{"formula": "In7P2As3Sb2", "sg": "R3m, #160", "xc": "PET-OMat-S (machine-learned potential)", "bulk modulus K [GPa]": 45}
{"formula": "BeSnPAs", "sg": "I2_12_12_1, #24", "xc": "DFT-LDA", "bulk modulus K [GPa]": 76}
{"formula": "K2CaHfS4", "sg": "P2/m, #10", "xc": "BEEF-vdW", "bulk modulus K [GPa]": 43}
{"formula": "V3Ta5", "sg": "P4/mmm", "xc": "GGA-PBEsol", "bulk modulus K [GPa]": 201}